First-principles data

| formula | symmetry | case | functional | remark | result |
|---|---|---|---|---|---|
| zinc-blende GaP | F-43m | Ge substituting for P (Ge<sub>P</sub>), net charge -1 per defect, number density 1 x 10^20/cm^3, scattering by free charge carriers excluded | r2SCAN + T-matrix and Boltzmann transport | this method missed its lab check on dopants that give free carriers; the defect's scattering is probably a little low | lattice thermal conductivity at 300 K with defect scattering from force-constant changes only 88.3 W/(m K) |
| a-In-Zn-O (cation ratio In:Zn = 5:1) | - | O atom (bonded to 4 In; 3.95 Å from the defect) at interstitial H (charge -1; as a hydroxyl; nearest metals In at 2.4 Å, In at 2.7 Å, In at 2.7 Å, In at 2.7 Å and In at 2.8 Å) | r2SCAN meta-GGA | such values missed their lab check; a learned potential made the glass; it may ionize in a larger cell; metals trap two of the electrons, and in HSE06 such forms are almost never as stable as charge +1 | ¹⁷O C_Q -1.60 MHz; η<sub>Q</sub> 0.78 |
| O vacancy in an m-HfO<sub>2</sub>(010) stack contacted on both sides by TiN(001) electrodes | - | 3-fold Hf-coordinated site in m-HfO<sub>2</sub>, 4.2 Å from the electrode's outermost plane at interface 2, 9.4×10¹³ cm⁻² | r2SCAN meta-GGA | one site in one model; includes another atom's leaving its site | number of electrons the electrode gains from the defect, from Bader analysis 1.03; closest Hf-Hf approach across the vacancy 3.28 angstrom |
| monoclinic ZrO2 | P21/c | vacancy on O's site, fourfold O site, charge +2, no free-carrier scattering, 1e20 defects/cm³, averaged over directions | HSE06 (partly with r2SCAN force constants) + T-matrix and Boltzmann transport | the same calculation in r2SCAN missed its lab check on dopants that give free carriers; the defect's scattering is probably a little low; the host's anharmonic force constants fit less well than usual; a lower structure may have been missed; this charge state may not be the stable one | k<sub>L</sub> (T = 200 K) 14.0 W/(m K); k<sub>L</sub> (T = 400 K) 7.28 W/(m K); k<sub>L</sub> (T = 600 K) 5.21 W/(m K) |
| amorphous In-Ga-Zn oxide (In:Ga:Zn = 2:1:1) | - | 10 non-hydroxyl O atoms (those within 4 Å of the defect) at interstitial H (charge -1; as a hydroxyl; nearest metals Zn at 2.5 Å, Ga at 2.8 Å, In at 2.8 Å, In at 3.0 Å and In at 3.0 Å) | r2SCAN meta-GGA | not checked against measurements; a learned potential made the glass; it may ionize in a larger cell; metals trap two of the electrons, and in HSE06 such forms are almost never as stable as charge +1; without the cell's charged background, about 0.2 eV higher per unit of positive charge | average initial-state O 1s core-level binding energy shift relative to the same atoms in the defect-free structure -0.13 eV |
| (32-52) twin boundary in ruthenium with the hexagonal close-packed structure | - | - | RPBE | the same calculation in r2SCAN missed its lab check | γ<sub>GB</sub> 1.861 J m-2 |
| 4H-SiC | P6<sub>3</sub>mc | vacancy–N defect pair (V<sub>C</sub>–N<sub>C</sub>), charge-state-specific ground-state geometry | HSE06 hybrid DFT | its two charges lie on unlike sites or axes; not checked against measurements | defect level E(+1/0) − E<sub>v</sub>, hydrostatic strain with ΔV/V₀ = -1.5% 1.870 eV; defect level E(+1/0) − E<sub>v</sub>, hydrostatic strain with ΔV/V₀ = +1.5% 1.777 eV; (+1/0) charge transition level above the VBM at -2% biaxial strain in the (001) plane 1.510 eV; ε(+1/0) − E<sub>VBM</sub> for the lowest-energy orientation under [100] uniaxial stress at -1% strain 1.739 eV; ε(+1/0) − E<sub>VBM</sub> for the lowest-energy orientation under [100] uniaxial stress at +1% strain 1.787 eV |
| gaseous HfEt(NMe2)2 | - | name: bis(dimethylamido)(ethyl)hafnium | ωB97M-V//ωB97X-D3(BJ) | more diffuse functions might bind the anion more | anion relaxation energy (E<sub>relaxed</sub> − E<sub>neutral</sub> geometry) 0.00 eV |
| Si | Fd-3m | Al_Si at the ESF on the (111) plane, in the q = -1 charge state | PBEsol on rescaled r2SCAN geometries (VASP) | not checked against measurements | ΔE<sub>seg</sub> (site adjacent to the fault plane, nearest position, negative = segregation favored) -0.025 eV; segregation energy at the lowest-energy site near the fault (negative = bound) -0.027 eV |
| O-site N dopant in amorphous InGaZnO (In/Ga/Zn = 1/4/1) | - | average of 3 substituted O sites with 1 In and 2 Ga neighbors | HSE06 hybrid DFT | a learned potential made the glass; not checked against measurements, and a related check on crystals missed; a single hole may be bound too weakly | trap depth E<sub>c</sub> − E<sub>t</sub> (+1/0) 1.37 eV; trap depth E<sub>c</sub> − E<sub>t</sub> (0/-1) 0.79 eV; trap level E<sub>t</sub> − E<sub>v</sub> (+1/0) 1.57 eV; trap level E<sub>t</sub> − E<sub>v</sub> (0/-1) 2.15 eV |
| Hf<sub>2</sub>Zn | I4/mmm | - | r2SCAN+rVV10//rev-vdW-DF2 | not checked against measurements | free energy of formation at 200 °C from harmonic phonons -0.198 eV per atom; free energy of formation at 300 °C from harmonic phonons -0.196 eV per atom; free energy of formation at 400 °C from harmonic phonons -0.194 eV per atom |
| uncovered (111) face of rhodium | - | In atom (in C2H6In; bonded to 2 C, and to 3 Rh of the surface) of the adsorbed product of the step InMe3 → InMe2* + Me*, coverage 1.01 × 10¹⁴ cm⁻² | RPBE ΔSCF on r2SCAN+rVV10 geometries | not checked against measurements; the product may have lower forms | core-level In 3d5/2 binding-energy shift (relative to In bonded to 3 C in gaseous InMe3, after adding the adsorbate-free surface's work function) -2.07 eV |
| amorphous form of Ga<sub>2</sub>O<sub>3</sub> | - | Ga atom (neighbours O at 1.81, 1.84, 1.85 and 1.91 Å; nearest metal Ga at 3.05 Å; 2.23 Å from the defect) at an O vacancy (charge +1; the missing O was bonded to 3 Ga; nearest metals Ga at 1.9 Å, Ga at 2.2 Å, Ga at 2.6 Å, Ga at 2.7 Å and Ga at 2.9 Å) | HSE06 on r2SCAN geometries | not checked against measurements; a learned potential made the glass; this method's Ga and In couplings were 30 to 70% too small in two measured radicals; the isotropic part lacks core polarization; this form is never the stable one in HSE06 | isotropic hyperfine coupling a<sub>iso</sub> of gallium-69 39.3 MHz; ⁶⁹Ga principal HFCC (smallest in magnitude) 36.7 MHz; gallium-69 principal hyperfine parameter A of intermediate magnitude 36.9 MHz; largest-magnitude principal value of the ⁶⁹Ga hyperfine tensor 44.1 MHz |
| β-Si<sub>3</sub>N<sub>4</sub> | - | vacancy–O defect pair (V<sub>N</sub>–O<sub>N</sub>), charge state -1, Cs symmetry | HSE06 at r2SCAN's lattice | - | ⟨d(O–Si)⟩ over 2 Si neighbors of the defect O 1.647 angstrom |
| Pt in place of one Mo atom 5.0 Å below the Si-terminated tetragonal MoSi2(112) surface | - | - | rev-vdW-DF2 | this method missed its lab check on pure metals | Pt_Mo defect formation energy with chemical potentials from solid Pt and solid Mo 1.29 eV |
| amorphous SiC:H dielectric whose H atomic fraction is 42% (represented by Si<sub>40</sub>C<sub>44</sub>H<sub>60</sub>) | - | reaction Si-CH3 + H2 → Si-H + CH4 of one molecule with one Si-CH3 bond, at a representative 1.86 Å Si–C bond, with the attacked Si coordinated by 4 C, and the leaving C by 3 H and 1 Si at 107°, 113° and 114° to that bond | r2SCAN+rVV10 | the glass is a bond-switching model | change in zero-point energy on forming the prereaction complex from the gas-phase molecule and the empty glass 0.08 eV; ZPE correction to the reaction energy (relative to the free gas and the empty glass, by-product removed to the gas phase) 0.17 eV |
| pristine TiN(100) | - | reaction MoCl5 → MoCl4* + Cl* at a full inhibitor layer of hexafluoroacetylacetone (enol) (bound by Hhfac → C5HO2F6* + ½ H2; 2.8 per nm²), surface cell area 1.78 nm², p = 10 Pa | transition-state theory on r2SCAN+rVV10 | not checked against measurements; a product has no bond to the surface, and might desorb; an unconfirmed saddle; other bonds change too; the adsorbed precursor is ionized, so this holds only at about one per cell; the product can fall back, so it assumes a further step that takes 1 s; with estimated vibrations | lg(r<sub>net</sub> / s⁻¹) per site, competing pathways excluded, T = 250 °C -3.7; lg(r<sub>net</sub> / s⁻¹) per site, competing pathways excluded, T = 400 °C -6.1; lg(r<sub>net</sub> / s⁻¹) per site, competing pathways excluded, T = 550 °C -7.7 |
| Li–Si pair (neutral atoms, isolated) | - | ΔE = E<sub>pair</sub> − ΣE_atom, lowest electronic state identified | scalar-relativistic LDA | not checked against measurements | interaction energy ΔE<sub>int</sub> at 2 Å -1.695 eV |
| Cr in place of Al at the 180° domain wall on (11-20) in wurtzite AlN | - | the armchair inversion boundary, charge 0, one defect per 107 Å² of wall, wall moving held flat | HSE06 on r2SCAN+rVV10 geometries | not checked against measurements | E<sub>a</sub> for the wall step through the defect, easier direction 1.841 eV; ΔE‡ of the domain-wall step through the defect, harder direction 1.841 eV; maximum cumulative energy rise as the domain wall passes the defect, easier direction 2.250 eV; overall energy barrier for the domain wall to pass the defect, harder direction 2.278 eV; intrinsic domain-wall motion barrier (no defect) for the same wall area 2.017 eV |
| amorphous InGaZnO4 of low density (4.75 g/cm³) | - | In atom (bonded to 5 O; 3.90 Å from the defect) at an O vacancy holding one H (charge -1; as H on metal; the missing O was bonded to 1 Ga and 3 Zn; nearest metals Ga at 1.7 Å, Zn at 1.8 Å, Zn at 2.1 Å, Ga at 3.7 Å and In at 3.7 Å) | r2SCAN meta-GGA | not checked against measurements; a learned potential made the glass; it may ionize in a larger cell; metals trap two of the electrons, and in HSE06 such forms are almost never as stable as charge +1; without the cell's charged background, about 0.2 eV higher per unit of positive charge; with the core hole its sign may differ | initial-state In 1s binding energy relative to the average for indium in the defect-free film -0.06 eV; initial-state In 1s core-level shift (CLS) from the same atom's binding energy in the pristine structure 0.32 eV |
| D022 Al3Hf | I4/mmm | r2SCAN structure | LAK | - | Sharvin conductance per unit area through the (001) plane 0.474 ×10¹⁵ S/m²; Sharvin conductance per unit area through the (100) plane 0.522 ×10¹⁵ S/m²; Sharvin conductance per unit area through the (110) plane 0.467 ×10¹⁵ S/m²; Sharvin conductance per unit area through the (101) plane 0.516 ×10¹⁵ S/m²; Sharvin conductance per unit area through the (111) plane 0.476 ×10¹⁵ S/m² |
| gallium-doped 4H-SiC (P6_3mc) containing 1.0×10²¹ cm⁻³ of substitutional Ga_C (2.08% of that sublattice) | - | neutral dopants periodically arranged on hexagonal sites (4 Si neighbors, symmetry 3m), undoped lattice constants from r2SCAN, SOC omitted | r2SCAN meta-GGA | not checked against measurements; another form is close in energy, and other methods may prefer it | mag. moment/dopant 1 Bohr magnetons; Ga local moment 0.22 Bohr magnetons; magnetic moment on the nearest neighbors of Ga 0.17 Bohr magnetons |
| As_2O≡Ga• near Al<sub>2</sub>O<sub>3</sub> on cation-terminated In<sub>0.5</sub>Ga<sub>0.5</sub>As(001) | - | 0.5 Å into the In0.5Ga0.5As from interface 2, the lower cation-terminated (001) face of In0.5Ga0.5As against Al2O3, total charge 0, reaction: Ga-H + H2O → Ga-OH + H2 | r2SCAN + harmonic transition-state theory | one path at one site in one model; an end point may not be fully relaxed; more than one step, with one saddle converged; the path dips below its end; the products have a lower arrangement; only H's modes are counted, with one too many at the saddle; no tunnelling; not checked against measurements | k<sub>H</sub>/k<sub>D</sub> for the reverse reaction at 125 °C 0.8; k<sub>H</sub>/k<sub>D</sub> for the reverse reaction at 400 °C 1.0 |
| the reaction cyclo[C(CHCH)CHCHCHCH]* → cyclo[C(CHC)CHCHCHCH]* + H* on Al-terminated RuAl(100) | - | - | RPBE//rev-vdW-DF2 | not checked against measurements | reaction energy relative to isolated adsorbed species, without coadsorbate interactions 0.91 eV |
| halite-type AlN with chromium replacing 8.33% of the host cations | - | zero external stress, random alloy modelled by one Al<sub>44</sub>Cr<sub>4</sub>N<sub>48</sub> SQS | DFT (PBEsol) | not checked against measurements; an electronic state is unsure | cell parameter a 4.054 angstrom |
| O⁻ production by DEA to gas-phase MoOCl with MoCl as the neutral fragment | - | - | PBE0-D3(BJ)//ωB97X-D3(BJ) | not checked against measurements | E<sub>th</sub> (thermochemical, 0 K) 4.59 eV |
| molybdenum cluster (n = 6) on a bare monoclinic-phase HfO<sub>2</sub>(-111) substrate | - | lowest-energy structure lying parallel to the surface | r2SCAN+rVV10 | - | d<sub>min</sub>(Mo-Mo) in the cluster 2.12 angstrom; shortest distance to a surface O atom 2.06 angstrom; Q<sub>Bader</sub> of the cluster 0.82 e; sum of the Hirshfeld spin moments of the cluster atoms 0.2 Bohr magnetons; adhesion energy relative to the free cluster frozen in its supported geometry (positive = bound) 7.94 eV |
| gaseous Se(NH2)(NEtMe) | - | name: amido(ethylmethylamido)selenium | binary-encounter-Bethe (BEB) theory on Hartree-Fock orbitals with an ωB97M-V threshold | not checked against measurements | ionization rate constant K<sub>iz</sub> for Maxwellian electrons at T<sub>e</sub> = 2 eV 6.4e-16 m³/s; ionization rate constant K<sub>iz</sub> for Maxwellian electrons at T<sub>e</sub> = 3 eV 4.3e-15 m³/s; ionization rate constant K<sub>iz</sub> for Maxwellian electrons at T<sub>e</sub> = 5 eV 2.5e-14 m³/s; ionization rate constant K<sub>iz</sub> for Maxwellian electrons at T<sub>e</sub> = 10 eV 1.2e-13 m³/s |
| Cu2Cd Laves phase | P63/mmc | r2SCAN structure | DFT (PBEsol) | - | Sharvin conductance per unit area through the (0001) plane 0.713 ×10¹⁵ S/m²; Sharvin conductance per unit area through the (10-10) plane 0.809 ×10¹⁵ S/m²; Sharvin conductance per unit area through the (11-20) plane 0.836 ×10¹⁵ S/m²; Sharvin conductance per unit area through the (10-11) plane 0.798 ×10¹⁵ S/m² |
| L12 Cu<sub>3</sub>Au | Pm-3m | - | r2SCAN with spin–orbit coupling | not checked against measurements | Sharvin conductance per unit area through the (001) plane 0.739 ×10¹⁵ S/m²; Sharvin conductance per unit area through the (110) plane 0.789 ×10¹⁵ S/m²; Sharvin conductance per unit area through the (111) plane 0.787 ×10¹⁵ S/m²; mean ballistic G/A, averaged over all planes 0.770 ×10¹⁵ S/m² |
| amorphous Al<sub>2</sub>O<sub>3</sub> with 7.2×10¹⁴ OH/cm² | - | reaction Ru(tmm)(CO)3 → Ru(tmm)(CO)2* + CO (Ru(tmm)(CO)3 = tricarbonyl(trimethylenemethane)ruthenium) at a full inhibitor layer of aniline (bound by aniline + OH* → C6H6N* + H2O; 4.5 per nm²), 1.11 nm² surface unit cell | ωB97M-V//r2SCAN+rVV10 | not checked against measurements; a surface atom is drawn up, over an unknown barrier; from a constrained structure, not a true saddle; one patch of a glass that a learned potential made; the slab has a lower form | transition-state energy referenced to the reactants at infinite separation 5.90 eV; activation barrier from the adsorbed state 6.43 eV; change in transition-state energy on inhibition, inhibited minus uninhibited, most favourable site on each surface 5.20 eV |
| Ru<sub>2</sub>Si | Pnma | freestanding (001) thin film (t = 0.62 nm), 10 atomic planes, Si termination top and bottom, bulk-truncated d<sub>12</sub>(Si–Ru) = 0.24 Å, 300 K, I ∥ [010] | RPBE on rescaled r2SCAN geometries | not checked against measurements | G<sub>ball</sub>/W (ΔE<sub>F</sub> = -0.2 eV) 5.76 G₀/nm; G<sub>ball</sub>/W (ΔE<sub>F</sub> = -0.1 eV) 4.77 G₀/nm; G<sub>ball</sub>/W (ΔE<sub>F</sub> = +0.1 eV) 6.16 G₀/nm; G<sub>ball</sub>/W (ΔE<sub>F</sub> = +0.2 eV) 6.61 G₀/nm |